Calculated properties

According to r2SCAN+U, FeMoO₄ [No. 63] has a ΔH$_{f}$ of -1.84 eV per atom. Experiment gives FeMoO4 (phase not stated) a formation enthalpy of -257.1 kcal/mol, or -1.858 eV/atom.

At the PBE level, Ce2Co3Si [P63/mmc] shows a ΔH$_{f}$ of -0.49 eV per atom.

At the PBE level, K$_{2}$PdBi$_{2}$ [Cmcm] shows a ΔH$_{f}$ of -0.39 eV per atom.

According to r2SCAN+U, Sr3Co2FeO8 [Pmc21] has a ΔH$_{f}$ of -2.12 eV per atom.